DFT results

We ran r2SCAN on Pd4PtAg4 (I4/mmm) (ε_[001] = -1%, uniaxial) (remark: without LO-TO splitting) and found that its highest phonon wavenumber at q = 0 (without LO–TO splitting) is 176 cm-1.
When Ga6P3Sb2As (Cm) is calculated with r2SCAN, the mean atomic volume is 23.3 Å3/atom.
When WC-type ZrSe is calculated with r2SCAN, the mean atomic volume is 20.1 Å3/atom.
When MgHg3SeTe3 (R3m) is calculated with r2SCAN (remark: without LO-TO splitting), the highest phonon wavenumber at q = 0 (without LO–TO splitting) is 256 cm-1.
We ran PBEsol on NaAgLiRhH6 (P3m1) (remark: doubtful: the cell and its end members may not have kept one structure) and found that its formation energy referenced to the P-3m1 phases of Na2LiRhH6 and Ag2LiRhH6 is 9.937 meV atom⁻¹.
When TaNbRu4Cu2 (I4/mmm) is calculated with SevenNet-0 (machine-learned potential), the formation energy is -0.01 eV atom⁻¹.
When AgBiSTe (R3m) is calculated with HSE06 (remark: without LO-TO splitting), the highest phonon wavenumber at q = 0 (without LO–TO splitting) is 184 cm-1.
We ran OFR2 on InGaSbAs (P4/nmm) (remark: doubtful: it includes the strain energy of another functional's geometry) and found that its formation energy referenced to the P4/nmm phases of InGaSb2 and InGaAs2 is -3.275 meV atom⁻¹.